Relaxed structures from a DFT study of interstitial Au in Zn2SnO4 (P4122)

They can include metastable forms and reference structures, such as a clean host or a free molecule. Learned potentials proposed many of the starting structures, and made any amorphous part.

A periodic cell (AuO64Sn16Zn32, charge +2, atomic moments summing to 0.9 μB), relaxed in r2SCAN with forces of up to 0.35 eV/Å left:
113
Lattice="6.133 6.133 -8.6148 6.133 -6.133 -8.6148 -6.133 6.133 -8.6148" pbc="T T T"
O 6.106 4.651 -23.585
Zn 4.746 6.185 -23.641
O 4.569 3.28 -21.557
O 7.671 3.196 -21.48
Sn 3.07 4.779 -21.502
Zn 6.126 4.793 -21.492
O 4.587 6.125 -21.538
Sn 7.523 2.982 -19.422
Sn 1.559 3.069 -19.404
O 2.967 4.586 -19.44
O 6.283 4.594 -19.384
O 2.919 1.533 -19.309
O 6.161 1.52 -19.34
O 9.092 1.518 -19.297
O 2.889 7.728 -19.308
Zn 4.61 4.564 -18.296
O 7.728 2.924 -17.354
O 7.662 0.054 -17.283
O 1.565 2.908 -17.341
O 1.532 6.222 -17.29
Sn 3.059 7.563 -17.253
O 1.571 9.083 -17.32
O 4.549 0.042 -17.173
Sn 3.059 1.415 -17.226
Zn 6.107 1.363 -17.233
Sn 9.162 1.387 -17.18
O 4.551 2.902 -17.167
O 4.587 6.203 -17.21
Zn 0.046 7.675 -17.174
O 10.694 0.06 -17.143
Zn 0.018 1.326 -17.13
Zn 1.522 4.581 -16.187
Zn 1.526 10.719 -16.177
Zn 7.691 4.539 -16.145
O 3.189 1.547 -15.163
O 3.212 7.694 -15.187
Zn 4.742 0.007 -15.072
O -0.064 1.598 -15.08
O 6.066 1.553 -15.136
O 9.318 1.605 -15.125
Sn 4.684 3.047 -15.095
Sn -1.447 3.099 -15.059
O 6.065 4.544 -15.064
Zn 4.75 6.1 -15.14
O -0.058 7.791 -15.085
O 6.048 -1.561 -14.992
O 3.179 4.519 -15.039
O -0.082 4.604 -15.033
Zn -1.359 6.221 -14.96
Sn -1.407 9.301 -15
O 9.343 -1.481 -14.945
Zn 1.56 1.549 -13.984
Zn 7.665 1.584 -13.981
Zn 1.576 7.681 -14.02
O 4.558 5.981 -13.079
Sn 3.036 -1.477 -13.032
O 4.527 -0.095 -12.953
O 4.526 3.171 -13.032
O -1.6 3.253 -13
Sn 3.033 4.646 -12.973
Zn 6.131 4.713 -12.958
O -1.593 6.101 -12.965
Zn 6.146 -1.361 -12.947
Zn -0.015 4.778 -12.93
O 1.576 6.07 -12.891
O 7.743 -2.887 -12.834
O 1.605 -0.058 -12.793
O 7.677 -0.018 -12.829
O 1.542 3.189 -12.837
O 7.681 3.231 -12.843
Zn 4.48 7.54 -12.04
Zn -1.577 7.717 -11.865
Zn -1.606 1.629 -11.84
Zn 4.537 1.556 -11.838
O 3.081 -1.954 -11.017
O 6.238 -1.602 -10.88
O -3.234 4.571 -10.858
O 2.913 4.577 -10.883
O 6.097 -4.438 -10.769
Zn 1.288 0.115 -10.796
Sn 1.398 3.124 -10.772
Sn 7.538 3.09 -10.777
O 0.026 4.602 -10.846
O 6.168 4.601 -10.846
Zn 1.393 6.114 -10.783
Zn 7.445 0.037 -10.746
O 0.021 1.624 -10.691
O 6.141 1.603 -10.683
O 2.903 1.668 -10.596
Zn 4.866 -2.875 -10.358
Zn -1.586 4.581 -9.71
Zn 4.561 4.646 -9.722
Au 3.808 -0.777 -9.622
O 1.674 0.116 -8.662
O 1.467 3.053 -8.677
O -4.592 6.195 -8.705
Zn -0.032 1.424 -8.633
O -1.582 2.919 -8.559
O 4.567 -3.325 -8.501
Sn 3.004 1.751 -8.483
O 4.543 3.109 -8.456
O 4.575 0.416 -8.298
Zn 1.544 4.658 -7.452
O -0.042 1.551 -6.563
Sn -1.428 3.051 -6.504
O 3.197 -1.542 -6.383
O 3.162 1.75 -6.448
O -2.937 4.54 -6.441
Zn 1.52 1.592 -5.342
O -1.594 3.145 -4.443
Sn 3.036 -1.407 -4.307
O 1.528 -0.037 -4.242
Zn 1.338 0.013 -2.165

A periodic cell (AuO64Sn16Zn32, charge +1), relaxed in r2SCAN with forces of up to 0.42 eV/Å left:
113
Lattice="6.133 6.133 -8.6148 6.133 -6.133 -8.6148 -6.133 6.133 -8.6148" pbc="T T T"
Zn 4.752 6.152 -23.707
O 6.046 4.582 -23.647
O 4.526 3.221 -21.645
Zn 6.218 4.699 -21.649
O 7.745 3.149 -21.459
O 4.519 6.059 -21.414
O 2.856 4.622 -19.589
O 6.32 4.617 -19.607
Zn 4.638 5.539 -19.451
Sn 7.573 3.054 -19.373
O 6.185 1.574 -19.305
O 9.057 1.563 -19.269
O 2.906 7.776 -19.327
O 2.954 1.579 -19.236
O 4.605 6.493 -17.623
O 7.704 0.051 -17.258
O 1.624 2.917 -17.273
O 7.702 2.924 -17.295
Au 4.582 4.556 -17.256
O 1.61 6.203 -17.268
O 1.54 9.097 -17.306
O 1.525 0.042 -17.246
O 10.692 0.073 -17.167
Zn 6.147 1.29 -17.174
Sn 9.194 1.443 -17.204
Sn 3.017 7.67 -17.232
O 4.545 -0.018 -17.111
Sn 3.042 1.358 -17.148
O 4.645 2.614 -16.933
Zn 1.616 4.574 -16.128
Zn 7.632 4.565 -16.126
O 3.245 7.61 -15.171
O 3.181 1.498 -15.061
O -0.081 1.569 -15.089
O 9.362 1.571 -15.127
Sn -1.433 3.097 -15.089
Zn -1.362 6.131 -15.066
O -0.041 7.699 -15.133
Sn -1.432 9.179 -15.083
Zn 4.774 -0.078 -15.042
O 6.103 1.469 -15.014
O -0.038 4.578 -15.029
O 3.225 4.485 -14.873
O 6.062 4.497 -14.877
Zn 4.753 6.105 -14.892
Sn 4.713 2.916 -14.842
Zn 1.531 1.563 -13.951
Zn 7.732 1.573 -13.952
Zn 1.571 7.652 -13.988
O 4.569 -2.971 -12.995
Sn 9.104 -1.477 -13.031
O -1.571 3.291 -13.031
O -1.571 6.107 -12.975
Sn 3.079 -1.484 -12.908
Zn 6.11 -1.417 -12.877
O 1.604 -0.085 -12.901
O 4.568 -0.106 -12.94
O 7.658 -0.074 -12.907
Zn -0.001 4.784 -12.918
O 4.551 6.064 -12.871
O 7.677 -2.976 -12.837
O 1.567 3.209 -12.804
O 4.545 3.167 -12.837
O 7.72 3.226 -12.821
Sn 3.057 4.682 -12.834
Zn 6.129 4.77 -12.829
O 1.568 6.066 -12.833
Zn -1.583 1.773 -11.87
Zn 4.573 1.472 -11.769
Zn -1.561 7.72 -11.823
O -3.22 4.58 -10.851
O 2.961 -1.611 -10.841
O 6.209 -1.589 -10.792
Zn 1.484 0.014 -10.797
Zn 7.504 -0.002 -10.789
O 0.066 1.561 -10.794
Sn 1.421 3.066 -10.754
Sn 7.538 3.09 -10.769
O 0.045 4.566 -10.807
O 2.903 4.551 -10.784
O 6.179 4.588 -10.775
O 6.219 -4.555 -10.674
Sn 7.61 -3.07 -10.737
O 2.914 1.557 -10.658
O 6.206 1.55 -10.686
Zn 1.354 6.139 -10.745
Zn 4.592 -1.575 -9.681
Zn -1.577 4.58 -9.694
Zn 4.561 4.575 -9.646
O 1.546 0.052 -8.656
O 1.562 2.91 -8.686
Zn 6.12 -4.738 -8.601
O 4.569 0.045 -8.551
Zn 6.132 1.344 -8.612
Sn 3.063 1.407 -8.596
Zn 0.057 1.465 -8.592
O 4.56 -3.211 -8.523
O 4.544 2.906 -8.524
O -1.595 2.97 -8.5
Zn 1.533 4.565 -7.55
Zn -4.571 4.576 -7.511
O -0.08 1.488 -6.519
O 3.196 1.578 -6.537
O 3.189 -1.561 -6.381
Sn -1.43 3.023 -6.439
O -2.934 4.49 -6.359
O -0.041 4.499 -6.379
O 3.22 4.58 -6.434
Zn 1.552 1.539 -5.38
Sn 3.052 -1.39 -4.313
O 1.549 -0.038 -4.223
Zn -1.543 1.573 -3.156
Zn 1.39 0.015 -2.124

A periodic cell (AuO160Sn40Zn80, charge +3), relaxed in r2SCAN:
281
Lattice="6.133 12.266 -8.6148 6.133 12.266 8.6148 12.266 -6.133 -8.6148" pbc="T T T"
O 18.374 7.699 -15.153
Zn 17.034 6.136 -15.075
O 16.822 3.223 -13.008
O 16.833 6.083 -12.982
O 16.835 9.323 -13.013
Sn 15.332 4.713 -12.919
Zn 18.412 10.886 -12.921
O 13.819 6.087 -12.845
O 13.858 9.335 -12.839
O 19.967 9.353 -12.825
Zn 16.86 7.682 -11.849
O 15.189 10.724 -10.86
Zn 13.648 0.025 -10.764
Sn 13.706 3.079 -10.759
O 12.329 4.59 -10.826
O 15.194 4.565 -10.85
Zn 13.633 6.14 -10.765
Sn 13.767 9.202 -10.775
Sn 19.827 9.196 -10.757
O 12.292 10.684 -10.845
O 18.45 10.695 -10.821
O 12.331 1.583 -10.707
O 15.197 1.584 -10.678
O 15.189 7.699 -10.681
O 18.449 7.696 -10.701
O 12.236 7.835 -10.713
Zn 19.762 12.268 -10.747
O 18.449 13.838 -10.693
O 21.332 13.848 -10.677
Zn 10.773 9.481 -10.265
Zn 10.724 4.56 -9.679
Zn 16.833 4.574 -9.685
Zn 16.869 10.686 -9.684
O 13.848 0.071 -8.669
O 13.854 2.943 -8.691
O 13.828 6.198 -8.679
O 7.754 9.055 -8.683
O 13.848 9.085 -8.709
O 7.74 12.32 -8.684
O 19.957 12.331 -8.661
O 13.763 12.385 -8.697
O 19.971 15.188 -8.691
Zn 12.254 -4.762 -8.634
O 10.721 0.056 -8.558
Zn 12.277 1.386 -8.61
Sn 15.34 1.451 -8.606
Zn 18.396 7.504 -8.606
Sn 15.338 7.562 -8.599
O 16.815 12.304 -8.564
O 10.774 12.457 -8.644
Zn 18.414 13.639 -8.602
Sn 15.384 13.705 -8.633
Sn 21.464 13.703 -8.612
Au 12.286 13.789 -8.569
O 10.702 2.924 -8.525
O 10.708 6.155 -8.523
O 16.828 6.187 -8.546
Sn 9.19 7.501 -8.527
Zn 12.286 7.457 -8.525
O 16.813 9.058 -8.527
O 16.791 15.211 -8.538
O 10.716 8.939 -8.445
Zn 19.939 10.706 -7.551
Zn 13.836 -1.51 -7.511
Zn 7.718 4.553 -7.528
Zn 13.841 4.572 -7.517
Zn 7.714 10.7 -7.513
Zn 13.799 10.68 -7.488
Zn 19.961 16.833 -7.545
O 15.438 13.84 -6.567
O 9.36 -4.561 -6.543
Sn 10.86 -3.072 -6.478
Zn 10.913 0.009 -6.467
O 9.358 1.579 -6.541
O 12.222 1.574 -6.51
O 15.483 1.578 -6.532
Sn 10.85 3.075 -6.458
O 6.081 7.716 -6.522
O 9.335 7.711 -6.483
O 12.221 7.708 -6.461
O 15.465 7.714 -6.535
O 18.337 7.696 -6.506
Sn 4.701 9.215 -6.463
Sn 16.963 9.197 -6.455
O 9.344 13.838 -6.507
O 18.319 13.825 -6.526
O 21.603 13.859 -6.546
Sn 16.949 15.324 -6.458
Zn 17.03 18.372 -6.5
O 9.361 -1.595 -6.405
O 12.221 -1.564 -6.402
O 9.359 4.571 -6.376
O 12.228 4.571 -6.389
O 15.489 4.56 -6.361
Zn 10.914 6.132 -6.414
Zn 17.027 6.128 -6.447
Sn 10.838 9.203 -6.407
O 6.086 10.707 -6.411
O 9.37 10.723 -6.359
O 12.191 10.727 -6.386
O 15.457 10.69 -6.375
O 18.332 10.698 -6.402
Zn 17.013 12.256 -6.445
O 12.203 16.83 -6.355
O 15.447 16.802 -6.376
O 18.336 16.809 -6.422
O 21.603 16.834 -6.376
Zn 10.891 12.283 -6.299
Sn 10.832 15.332 -6.3
O 12.115 13.825 -6.076
Zn 7.695 1.561 -5.426
Zn 13.833 1.578 -5.377
Zn 7.669 7.7 -5.36
Zn 19.949 13.854 -5.403
Zn 19.975 19.939 -5.402
Zn 13.839 7.686 -5.337
Zn 7.668 13.826 -5.332
Zn 13.878 13.815 -5.283
O 4.568 3.34 -4.479
Sn 9.24 -1.456 -4.351
Zn 6.195 -1.408 -4.417
O 10.713 -0.062 -4.362
O 10.694 3.209 -4.387
O 16.846 3.215 -4.369
Zn 6.14 4.819 -4.364
O 4.563 6.119 -4.381
O 10.684 9.34 -4.352
O 16.834 9.34 -4.386
O 16.824 12.207 -4.361
O 16.812 15.447 -4.393
O 16.851 18.268 -4.426
O 7.734 -0.099 -4.335
O 7.725 3.227 -4.298
Sn 9.213 4.713 -4.31
Sn 15.345 4.7 -4.289
Zn 12.283 4.75 -4.291
O 10.714 6.073 -4.328
O 16.848 6.077 -4.34
Sn 9.178 10.819 -4.269
Sn 15.338 10.818 -4.286
Zn 6.122 10.889 -4.298
Zn 18.389 10.9 -4.304
O 19.938 12.239 -4.258
O 10.648 15.525 -4.268
Sn 15.326 16.936 -4.296
Sn 9.181 17.006 -4.263
Zn 18.422 16.967 -4.329
O 10.7 18.364 -4.336
O 13.817 -0.034 -4.239
O 13.855 3.209 -4.21
O 7.703 6.078 -4.238
O 13.846 6.068 -4.231
O 7.695 9.337 -4.21
O 13.845 9.338 -4.204
Zn 12.262 10.894 -4.245
O 7.685 12.201 -4.236
O 10.673 12.176 -4.244
O 13.847 12.182 -4.208
O 13.846 15.486 -4.185
O 19.974 15.483 -4.222
Zn 12.259 17.055 -4.245
O 13.865 18.358 -4.211
Zn 4.507 1.772 -3.467
Zn 16.857 19.845 -3.411
Zn 10.749 1.564 -3.259
Zn 4.572 7.721 -3.232
Zn 10.712 7.692 -3.196
Zn 16.848 7.7 -3.226
Zn 10.718 13.831 -3.179
Zn 16.845 13.809 -3.213
Zn 10.718 19.974 -3.199
O 6.211 1.476 -2.514
Zn 7.645 0.028 -2.286
Sn 7.541 3.031 -2.269
O 2.962 4.555 -2.267
O 6.179 4.521 -2.226
O 9.032 4.513 -2.236
O 12.329 4.564 -2.198
O 15.209 4.551 -2.222
Sn 19.863 9.225 -2.171
O 6.179 10.689 -2.196
O 9.034 10.67 -2.205
O 12.342 10.693 -2.17
O 15.216 10.674 -2.216
O 18.483 10.71 -2.214
O 9.027 16.846 -2.202
O 12.327 16.831 -2.179
O 15.2 16.848 -2.218
O 9.049 1.574 -2.079
Sn 13.705 3.066 -2.144
Zn 7.501 6.114 -2.147
Zn 13.653 6.129 -2.146
O 6.183 7.676 -2.089
O 9.046 7.692 -2.063
O 12.337 7.695 -2.085
O 15.21 7.707 -2.063
O 18.498 7.723 -2.101
Sn 7.548 9.185 -2.139
Sn 13.714 9.194 -2.134
Zn 7.496 12.254 -2.138
Zn 13.664 12.258 -2.13
O 9.041 13.84 -2.062
O 12.346 13.83 -2.079
O 15.204 13.851 -2.056
Sn 13.709 15.335 -2.123
Zn 13.639 18.373 -2.131
O 12.373 19.961 -2.091
Sn 13.723 21.466 -2.123
Zn 4.706 -0.212 -1.977
O 3.022 1.564 -2.04
O 15.361 20.121 -2.018
Zn 4.583 4.649 -1.116
Zn 10.702 4.586 -1.1
Zn 16.85 4.569 -1.069
Zn 10.699 10.707 -1.092
Zn 16.865 10.704 -1.069
Zn 10.691 16.854 -1.087
O 7.658 2.896 -0.099
O 1.626 2.982 -0.095
O 7.69 6.175 -0.051
O 7.698 9.042 -0.068
O 13.855 9.046 -0.067
O 7.697 15.184 -0.069
O 13.854 15.183 -0.06
O 13.823 18.443 -0.066
O 13.84 6.187 -0.048
O 16.852 6.189 0.048
Zn 6.127 7.515 0.012
Zn 12.274 7.496 -0.007
Sn 9.192 7.56 -0.002
Sn 15.342 7.557 0.003
O 7.691 12.319 -0.04
O 10.695 12.329 0.032
O 13.843 12.329 -0.036
Zn 12.274 13.632 -0.006
Sn 9.187 13.694 -0.003
Sn 15.353 13.691 0.007
O 10.677 15.19 0.049
O 10.701 18.469 0.042
Zn 12.257 19.784 0.005
Sn 3.008 1.486 0.077
O 4.641 2.917 0.149
O 4.565 6.185 0.074
O 10.691 6.186 0.051
O 16.852 9.043 0.073
O 4.568 9.062 0.1
O 10.683 9.052 0.07
O 10.699 21.327 0.08
Zn 7.664 4.635 1.137
Zn 7.674 10.698 1.06
Zn 13.849 10.7 1.054
O 6.079 7.69 2.114
O 9.338 7.713 2.073
O 12.21 7.692 2.103
Sn 10.84 9.187 2.117
Zn 10.889 12.266 2.087
O 9.366 13.835 2.084
O 12.172 13.833 2.119
Sn 10.832 15.377 2.084
Zn 10.892 18.428 2.13
Zn 4.75 6.137 2.177
Sn 4.712 9.2 2.172
O 6.095 10.694 2.236
O 9.364 10.715 2.217
O 12.195 10.71 2.178
O 9.326 16.851 2.198
O 12.211 16.862 2.164
O 3.214 4.542 2.27
Zn 7.691 7.675 3.23
Zn 7.691 13.827 3.214
O 10.697 9.332 4.202
Sn 9.169 10.806 4.25
Zn 6.125 10.891 4.328
Sn 9.178 17.037 4.26
O 7.73 9.324 4.423
O 7.72 12.211 4.388
O 7.759 15.467 4.385
O 10.695 12.16 4.458
O 6.249 10.712 6.436
O 9.222 10.672 6.362
Zn 7.502 12.296 6.454

A periodic cell (AuO160Sn40Zn80, charge +1), relaxed in r2SCAN with forces of up to 0.17 eV/Å left:
281
Lattice="6.133 12.266 -8.6148 6.133 12.266 8.6148 12.266 -6.133 -8.6148" pbc="T T T"
Zn 17.024 6.128 -15.083
O 18.306 7.733 -15.111
O 16.817 3.227 -13.012
O 16.822 6.084 -12.974
Sn 15.322 4.716 -12.928
O 13.817 6.081 -12.853
O 16.693 9.299 -12.929
O 13.776 9.34 -12.803
O 19.984 9.352 -12.837
Zn 18.321 10.978 -12.76
Zn 16.801 7.671 -11.8
Zn 13.594 0.039 -10.891
Sn 13.7 3.093 -10.79
O 12.315 4.575 -10.815
O 15.186 4.577 -10.848
Zn 13.633 6.145 -10.755
Sn 19.824 9.2 -10.774
O 12.301 10.712 -10.801
O 15.152 10.688 -10.803
O 18.448 10.711 -10.778
Zn 19.801 12.283 -10.751
O 12.311 1.592 -10.704
O 15.225 1.649 -10.729
O 12.295 7.697 -10.69
O 15.155 7.708 -10.653
O 18.445 7.706 -10.711
Sn 13.66 9.2 -10.733
O 18.459 13.837 -10.71
O 21.324 13.852 -10.677
Zn 10.685 4.615 -9.707
Zn 16.845 4.617 -9.709
Zn 10.687 10.699 -9.696
Zn 16.812 10.712 -9.661
O 14.09 0.011 -8.947
Sn 15.407 1.524 -8.674
Zn 12.16 1.556 -8.651
O 13.82 2.91 -8.703
O 13.814 6.19 -8.654
O 7.697 9.066 -8.696
O 13.82 9.061 -8.667
O 7.68 12.32 -8.656
O 13.849 12.324 -8.653
O 19.964 12.334 -8.66
O 19.971 15.202 -8.697
Zn 12.26 -4.705 -8.584
O 10.641 0.118 -8.56
O 16.818 6.203 -8.553
Zn 12.249 7.51 -8.595
Zn 18.382 7.522 -8.617
Sn 9.188 7.581 -8.608
Sn 15.31 7.568 -8.589
O 10.741 12.333 -8.566
Zn 12.3 13.636 -8.616
Zn 18.399 13.649 -8.613
Sn 15.341 13.707 -8.592
Sn 21.46 13.711 -8.607
O 10.634 2.976 -8.528
O 10.683 6.205 -8.55
O 10.674 9.074 -8.523
O 16.8 9.064 -8.52
O 16.835 12.333 -8.545
O 16.822 15.203 -8.524
Au 12.981 -0.769 -7.494
Zn 7.677 4.598 -7.542
Zn 13.81 4.584 -7.527
Zn 7.679 10.701 -7.538
Zn 13.827 10.713 -7.515
Zn 19.947 10.707 -7.547
Zn 19.954 16.85 -7.543
O 15.465 1.583 -6.598
O 9.371 13.853 -6.557
O 9.274 1.627 -6.538
O 12.131 1.616 -6.502
Sn 10.789 3.123 -6.453
Zn 17.019 6.137 -6.459
O 6.069 7.708 -6.512
O 9.334 7.731 -6.54
O 12.2 7.716 -6.503
O 15.462 7.716 -6.525
O 18.331 7.702 -6.516
Sn 4.698 9.208 -6.462
Sn 10.829 9.216 -6.457
Sn 16.959 9.202 -6.452
Zn 10.885 12.259 -6.452
O 12.252 13.802 -6.536
O 18.344 13.837 -6.51
O 21.608 13.849 -6.539
O 15.484 13.854 -6.53
Sn 16.98 15.341 -6.454
Zn 17.02 18.407 -6.46
Sn 10.709 -3.113 -6.375
O 9.315 4.592 -6.371
O 12.192 4.592 -6.408
O 15.463 4.551 -6.385
Zn 10.882 6.162 -6.449
O 6.071 10.708 -6.405
O 9.334 10.705 -6.383
O 12.206 10.711 -6.396
O 15.474 10.699 -6.36
O 18.338 10.699 -6.403
Zn 17.029 12.271 -6.449
Sn 10.923 15.296 -6.392
O 12.279 16.818 -6.381
O 15.489 16.83 -6.375
O 18.345 16.845 -6.402
O 21.6 16.827 -6.379
O 9.23 -1.578 -6.328
Zn 10.626 0.087 -6.342
O 11.917 -1.554 -6.068
Zn 7.638 1.563 -5.358
Zn 13.802 1.562 -5.416
Zn 7.689 7.718 -5.391
Zn 13.812 7.703 -5.367
Zn 13.861 13.82 -5.363
Zn 19.963 13.834 -5.399
Zn 7.688 13.861 -5.402
Zn 19.907 19.966 -5.357
O 4.569 3.205 -4.405
O 10.677 3.235 -4.383
O 16.811 3.201 -4.39
Zn 6.159 4.763 -4.351
O 4.575 6.073 -4.357
O 10.704 6.094 -4.358
O 16.821 6.075 -4.364
O 16.824 9.339 -4.382
O 10.68 9.358 -4.389
O 10.7 12.218 -4.36
O 16.818 15.483 -4.384
O 16.822 18.351 -4.356
Zn 6.098 -1.379 -4.289
Sn 9.133 -1.438 -4.251
O 10.593 -0.014 -4.272
O 13.825 -0.04 -4.252
Sn 9.202 4.729 -4.3
Sn 15.323 4.701 -4.314
Zn 12.262 4.766 -4.304
O 7.707 6.099 -4.265
O 13.828 6.078 -4.252
Sn 15.341 10.838 -4.287
Zn 6.128 10.911 -4.311
Sn 9.19 10.853 -4.312
Zn 12.264 10.894 -4.299
Zn 18.392 10.868 -4.315
O 7.696 12.232 -4.268
O 16.843 12.213 -4.342
O 19.975 12.201 -4.273
O 10.7 15.467 -4.345
Sn 9.184 16.975 -4.31
Zn 12.262 17.045 -4.277
Sn 15.323 16.976 -4.308
Zn 18.385 17.042 -4.305
O 10.692 18.348 -4.339
O 7.647 -0.044 -4.215
O 7.726 3.214 -4.224
O 13.84 3.204 -4.231
O 13.846 9.35 -4.211
O 19.983 9.337 -4.25
O 7.704 9.356 -4.224
O 13.838 12.21 -4.241
O 13.839 15.475 -4.224
O 19.967 15.481 -4.235
O 13.828 18.355 -4.248
Zn 4.601 7.713 -3.263
Zn 4.585 1.56 -3.245
Zn 10.696 1.615 -3.193
Zn 10.718 7.712 -3.236
Zn 16.83 7.686 -3.229
Zn 10.694 13.813 -3.204
Zn 16.81 13.842 -3.23
Zn 10.7 19.965 -3.216
Zn 16.823 19.967 -3.223
O 2.98 4.495 -2.257
O 6.28 4.599 -2.276
Sn 7.603 3.066 -2.159
Sn 13.697 3.07 -2.156
O 9.084 4.563 -2.233
O 12.327 4.571 -2.211
O 15.188 4.56 -2.242
Zn 13.641 6.141 -2.155
Zn 7.568 6.172 -2.177
Sn 7.56 9.216 -2.155
Sn 19.843 9.158 -2.201
O 6.189 10.715 -2.216
O 9.052 10.703 -2.241
O 12.322 10.708 -2.204
O 15.203 10.694 -2.218
O 18.477 10.684 -2.21
Zn 7.506 12.279 -2.162
Sn 13.679 15.345 -2.159
O 9.046 16.833 -2.236
O 15.177 16.833 -2.24
O 12.317 16.85 -2.199
Sn 13.683 21.467 -2.152
Zn 7.487 0.003 -2.122
O 2.943 1.526 -2.098
O 6.182 1.605 -2.074
O 6.194 7.703 -2.093
O 9.065 7.729 -2.075
O 12.325 7.71 -2.099
O 15.193 7.721 -2.066
O 18.442 7.694 -2.088
Sn 13.698 9.211 -2.142
Zn 13.638 12.27 -2.148
O 9.044 13.844 -2.065
O 12.318 13.836 -2.095
O 15.173 13.864 -2.071
Zn 13.646 18.412 -2.145
O 12.316 19.968 -2.093
O 15.182 19.987 -2.064
O 9.059 1.582 -2.045
Zn 4.716 4.641 -1.249
Zn 10.727 4.584 -1.068
Zn 16.829 4.591 -1.076
Zn 10.698 10.717 -1.084
Zn 10.693 16.853 -1.081
Zn 16.858 10.721 -1.046
O 1.647 2.866 -0.151
O 7.7 2.93 -0.081
O 7.711 6.195 -0.064
O 13.825 6.197 -0.06
O 7.711 9.064 -0.087
O 13.832 9.067 -0.075
O 7.677 12.329 -0.055
O 7.697 15.198 -0.088
O 13.808 15.22 -0.086
O 13.823 18.474 -0.05
Sn 3.086 1.375 -0.021
O 4.563 6.162 0.031
Zn 6.165 7.509 0.006
Zn 12.264 7.524 0.004
Sn 9.208 7.577 -0.003
Sn 15.322 7.572 -0.002
O 13.795 12.336 -0.05
Zn 12.23 13.649 -0.009
Sn 9.178 13.699 0.004
Sn 15.27 13.734 -0.001
Zn 12.254 19.786 0
O 4.458 3.061 0.107
O 10.703 6.202 0.055
O 16.833 6.213 0.057
O 4.602 9.1 0.077
O 10.681 9.074 0.084
O 16.796 9.087 0.148
O 10.676 12.327 0.053
O 10.668 15.199 0.074
O 10.691 18.468 0.055
O 10.679 21.34 0.085
Zn 2.808 4.393 0.402
Zn 7.73 4.584 1.072
Zn 7.678 10.711 1.07
Zn 13.767 10.718 1.082
O 6.073 7.703 2.092
O 9.325 7.715 2.067
O 12.185 7.712 2.103
O 15.409 7.673 2.082
O 9.329 13.85 2.068
O 12.187 13.833 2.093
Sn 10.825 15.337 2.138
Zn 10.888 18.409 2.148
Zn 4.823 6.132 2.192
Sn 4.696 9.206 2.165
Sn 10.809 9.207 2.159
O 6.067 10.702 2.211
O 9.312 10.692 2.242
O 12.17 10.709 2.22
Zn 10.86 12.27 2.154
O 9.334 16.827 2.229
O 12.198 16.839 2.198
O 3.39 4.565 2.266
Zn 7.695 7.702 3.237
Zn 7.687 13.81 3.213
O 10.658 9.343 4.231
Sn 9.178 10.843 4.313
Zn 6.119 10.896 4.311
O 10.681 12.21 4.251
Sn 9.217 16.959 4.292
O 7.693 9.345 4.394
O 7.677 12.214 4.365
O 6.174 10.698 6.407
O 9.041 10.692 6.386
Zn 7.485 12.253 6.471
